DFT results

TiN(100) (clean surface), reaction [C2H6N]* + Mo(C6H6)2 → [C2H6N]Mo(C6H6)* + C6H6 at a full inhibitor layer of bis(dimethylamino)dimethylsilane (bound by SiMe2(NMe2)2 → SiC4H12N* + C2H6N*; 1.1 per nm²), less one molecule per cell,, 1.78 nm² supercell, gas pressure 10 Pa; transition-state theory on optB88-vdW//r2SCAN+rVV10 (remark: not checked against measurements; from a constrained structure, not a true saddle; its electronic state is in doubt; with estimated vibrations); log10[k(250 °C)/s⁻¹] for the adsorbed precursor state reacting: -9.2